Simulation summary

Calculations on a monoclinic ordered In0.4Ga0.4Al0.2As(010) slab in No. 8 (6.1-Å-thick slab) with SevenNet-l3i5 (machine-learned potential) yield a specific surface energy of 0.53 J m⁻².